First-principles data

| Compound | System | Method | Remark | Shortest bond length Hf-O [Å] | Longest bond length Hf-O [Å] | Shortest bond length Hf-O (to the adsorbate) [Å] | Longest bond length Hf-O (to the adsorbate) [Å] |
|---|---|---|---|---|---|---|---|
| clean (001)-oriented monoclinic HfO2 surface | surface Hf atom (bonded to 4 O, and to 2 O of the adsorbate; 0.9 Å below the adsorbate-free surface's top heavy atom) beside intact adsorbed RuO4, surface concentration Γ = 0.95 nm⁻² | r2SCAN+rVV10 | the surface is metastable, as it has a lower form; a bond of the surface opens | 1.92 | 2.17 | 2.14 | 2.34 |